Simulation summary

* CaAl2SnAs4 (I-42m), (103) surface: r²SCAN+rVV10 surface energy 0.71 J/m2
* Cu2MgGeTe4 (I-42m), (001) surface: r²SCAN+rVV10 surface energy 0.45 J/m2
* CN7Ti8 (Fm-3m, No. 225), (100)-oriented surface: r2SCAN surface energy 1.50 J/m2
* AlKSb4 (Pnma, No. 62), (103)-oriented surface: r²SCAN+rVV10 (remark: perhaps lowered by a distortion) surface energy 0.56 J/m2
* CuLaNi4 (P-6m2, No. 187), (30-31)-oriented surface: r2SCAN surface energy 1.78 J/m2
* AlPt3 (Pm-3m, No. 221), (211)-oriented surface: r2SCAN surface energy 2.02 J/m2
* MgPd3Sn (Cmcm, No. 63), (151)-oriented surface: r2SCAN surface energy 1.20 J/m2
* AgTaWO6 (Ima2), (101) surface: r²SCAN+rVV10 surface energy 0.98 J/m2
* AlCY (Cmcm, No. 63), (130)-oriented surface: r2SCAN surface energy 1.36 J/m2
* Zr4AlN2 (Cmcm), (001) surface: r2SCAN surface energy 1.96 J/m2
* Ca2Pt3Sn5 (Cmc21, No. 36), (010)-oriented surface: r2SCAN surface energy 0.80 J/m2
* AgBe2GaSe4 (I-42m, No. 121), (110)-oriented surface: r2SCAN surface energy 0.39 J/m2
* LuO4Y (P3m1, No. 156), (01-11)-oriented surface: r²SCAN+rVV10 surface energy 0.52 J/m2
* scheelite-type LiMo2O8Sm (I-4, No. 82), (112)-oriented surface: r2SCAN surface energy 0.58 J/m2
* S (R-3, No. 148), (14-50)-oriented surface: r²SCAN+rVV10 surface energy 0.19 J/m2
* NiO4Te (P2/c, No. 13), (110)-oriented surface: r2SCAN surface energy 1.18 J/m2
* As3SbSi2Zn2 (C2, No. 5), (11-1)-oriented surface: r2SCAN surface energy 0.70 J/m2
* Co5Ti3 (Cmmm, No. 65), (111)-oriented surface: r2SCAN surface energy 2.64 J/m2
* HfMn3 (P3m1, No. 156), (11-20)-oriented surface: r2SCAN surface energy 1.95 J/m2
* Au2Se2Te (C2/m, No. 12), (110)-oriented surface: r²SCAN+rVV10 surface energy 0.33 J/m2
* Mn3Cu13 (Im-3m), (110) surface: r2SCAN surface energy 1.73 J/m2
* Ga2MgY2 (P4/mbm, No. 127), (001)-oriented surface: r2SCAN surface energy 1.42 J/m2
* L10 MnPd, (212)-oriented surface: r2SCAN surface energy 1.85 J/m2
* Cu2La4O (I4/mmm, No. 139), (213)-oriented surface: r²SCAN+rVV10 surface energy 1.03 J/m2
* half-Heusler ScAuSn (F-43m), (111) surface: r2SCAN (remark: may be polar) surface energy 1.35 J/m2
* Ag5Li5Mg2 (C2/m, No. 12), (001)-oriented surface: r2SCAN surface energy 0.73 J/m2
* AuCdCuSe4Si (I-4, No. 82), (103)-oriented surface: r2SCAN surface energy 0.22 J/m2
* Nb8Mo (Fmmm), (001) surface: r²SCAN+rVV10 surface energy 2.53 J/m2
* B2GdRu3 (P6/mmm, No. 191), (21-31)-oriented surface: r2SCAN surface energy 2.32 J/m2
* Ti4AlC2 (Cmcm), (130) surface: r2SCAN surface energy 1.99 J/m2
* MnRh3 (Pm-3m, No. 221), (221)-oriented surface: r2SCAN surface energy 2.24 J/m2
* Fe3Si2Zr (P6/mmm, No. 191), (10-10)-oriented surface: r2SCAN surface energy 2.38 J/m2